Compound; Case; Functional; Remark; ΔE_elec of reaction [eV]; Gibbs free energy change at 200 °C for gaseous reactants and products each at 1 bar [eV]; Gibbs free energy change at 300 °C for gaseous reactants and products each at 1 bar [eV]; Gibbs free energy change at 400 °C for gaseous reactants and products each at 1 bar [eV]
reaction CoH(PF3)4(g) + 4 SiH3Cl(g) → CoSi2(s) + 4 PF3(g) + 2 SiCl2(g) + 13/2 H2(g); -; r2SCAN+rVV10//rev-vdW-DF2; this method missed its lab check, putting depositions too far uphill; 4.55; -0.79; -1.78; -2.77
reaction Rh(acac)(cod)(g) + 21/2 O3(g) → Rh(s) + 11 CO2(g) + 2 CO(g) + 19/2 H2O(g); acac: acetylacetonate, cod: 1,5-cyclooctadiene; r2SCAN+rVV10//rev-vdW-DF2; this method missed its lab check, putting depositions too far uphill; -80.64; -88.20; -89.81; -91.40